First-principles data

DFT-PBEsol run on Nb3Mo13 in Amm2, -2.4% biaxial strain in the (001) plane, other dimensions held finished: density of states within about 0.4 eV of the Fermi level = 0.545 states/eV per atom, energy relative to the unstrained cell = 35.89 meV/atom, mean in-plane stress, positive in tension = -16.10 GPa
PET-OMAD-S (machine-learned potential) run on Zn8Si in I4/mmm finished: volume = 14.3 Å³/atom